First-principles data

formula, case, functional, remark, activation barrier from the adsorbed reactant [eV], reverse activation barrier from the separately adsorbed products [eV], "energy of the transition state less that on the clean surface, both relative to the gas [eV]"
reaction IrF* → Ir* + F* on Ir(111) precovered with 3.9 CO per nm², slab cell with a surface area of 1.03 nm², r2SCAN+rVV10//rev-vdW-DF2, the same calculation in rev-vdW-DF2 missed its lab check on clean surfaces' barriers; the top lies below the separated reactants or products, 1.27, -0.15, 0.24